## Sr₃V₂O₆ in No. 139
r2SCAN results
formation energy per atom: -2.88 eV/atom